First-principles data

Task: estimate the HSE06 result for Pb4ZnS5 [I4] (on the lattice of Pb4CdS5).
Answer: computed bandgap energy 1.73 eV

Task: estimate the r²SCAN result for As₆Au₈Ba₄BiSn [I-42m, #121].
Answer: volume per atom 24.3 Å³/atom